ErH3O3 (P63/m), (0001) surface, 7.0 Å film
functional: GGA-PBEsol
remark: not the ground state; doubtful: the reference from which the result counts may be unsound
surface energy γ: 0.50 J m-2